According to DFT-r2SCAN, orthorhombic ordered GaSe0.2S0.8 (Immm) has a computed band gap of 0.00 eV.